First-principles data

HSE06 run on CuCd2AlSe4 (space group I-42m, #121) finished: theoretical band gap Eg = 1.76 eV